Simulation summary

| Formula | Symmetry | Case | Functional | Remark | Result |
|---|---|---|---|---|---|
| ordered Cd₀.₄Hg₀.₄Zn₀.₂Se | R3m | +2.4% biaxial strain in (101̄0), no Poisson relaxation | r²SCAN0 | doubtful: the step to a band edge, which was taken from another method's bands, may not hold here | theoretical band gap 1.27 eV |
| ordered Sc₀.₅In₀.₅N | Pmm2 | - | r²SCAN | without LO-TO splitting | highest zone-center phonon frequency 619 cm-1 |
| Ge₂Ni₃Pd | P4mm | - | GGA-PBEsol | without LO-TO splitting | highest zone-center phonon frequency 309 cm-1 |
| C₂Fe₃Ni₃Zn₂ | Fmmm | - | r²SCAN | - | density of states within about 0.4 eV of the Fermi level 0.628 states/eV per atom; spin polarisation near the Fermi level -25.92 %; highest zone-centre vibration of the computed cell 729.0 cm⁻¹; largest spin moment on one atom 2.427 μB; energy of mixing from Fe3ZnC and Ni3ZnC in the Pm-3m structure -6.690 meV/atom |
| O₃W₂ | P6₃/mmc | - | rVV10 | without LO-TO splitting | highest zone-center phonon frequency 648 cm-1 |
| Al₈CaCdO₁₄ | C2 | - | r²SCAN | - | volume 12.3 Å³/atom |
| SSeSr | Cmcm | - | HSE06+D3 | - | volume 27.6 Å³/atom |
| NbIrSn | F-43m | -0.8% biaxial strain in the (001) plane | r²SCAN | - | energy relative to the unstrained cell 2.412 meV/atom; mean in-plane stress, positive in tension -2.329 GPa |
| Hf₂Sn | I4/mmm | - | r²SCAN | - | lowest optical phonon at the zone centre (negative if imaginary) 145.4 cm⁻¹; resistivity from phonons at 300 K (in the basal plane) 50.20 μΩ cm; resistivity from phonons at 300 K (along c) 24.50 μΩ cm; electron-phonon coupling constant λ 0.241; electrons' mean free path at 300 K 10.88 nm |
| BrLuMoO₄ | P1̄ | +0.8% uniaxial deformation along [001] | DD-RSH-CAM+SOC | - | theoretical smallest direct gap 4.593 eV |
| ordered Hf₀.₂Zr₀.₈Se₂ | P3̄m1 | +2% uniaxial deformation along [112̄0] | rVV10 | - | lowest optical phonon at the zone centre (negative if imaginary) 13.59 cm⁻¹ |
| t-LaNbO₄ | - | +3% axial strain along [001] at fixed cross-section | r²SCAN | - | mean distance to the nearest neighbour 1.976 Å; shortest distance from O to its first shell of neighbours 1.869 Å; longest distance from O to its first shell of neighbours 1.869 Å |
| BeO₄Zn₃ | I4̄2m | at 2.5 GPa | optB86b-vdW+U | - | theoretical smallest direct gap 2.205 eV |
| AuCuGeS₄Zn | I4̄ | - | MS1 | - | theoretical smallest direct gap 0.595 eV |
| AgCuSi | F4̄3m | - | SCAN+rVV10 | - | volume 15.5 Å³/atom |
| VTaNb | I4mm | - | HSE | - | theoretical band gap 0.00 eV |
| Bi₂Cs₂K₂Zn | R3̄m | - | r²SCAN | - | volume 49.7 Å³/atom |
| LaMg2Si2 | I4/mmm | - | vdW-DF | - | density of states within about 0.2 eV of the Fermi level 0.473 states/eV per atom |
| Heusler Fe₂GaMn | - | - | MS-B86bl | not the ground state | net magnetic moment 1.36 μB/atom |
| PdPtTi₂ | Cmmm | - | DFT-LDA | - | volume 14.6 Å³/atom |
| MoTa₂W₂ | C2/m | - | DFT-LDA | - | volume 16.0 Å³/atom |
| LiNbO₂ | P6₃/mmc | under biaxial strain of -2% in the (101̄0) plane | GGA-PBEsol | - | static dielectric constant 14.0 |
| As₂Ca₃ | P3̄m1 | - | GGA-PBEsol | - | formation energy -1.15 eV/atom |
| Pt4Pd3Si | I4/mmm | +1.12% shear strain between [110] and [001] | TASK | - | density of states within about 0.2 eV of the Fermi level 0.924 states/eV per atom |